formula  space group  functional  remark  result
Bi2RbKS4  C2, No. 5  DFT (PBEsol)  -  lowest zone-center optical phonon frequency (negative if imaginary) 47.30 cm^-1
Ta2NbWO6  R3  DFT (PBEsol)  without LO-TO splitting  highest-frequency Γ mode without LO–TO splitting 607 cm^-1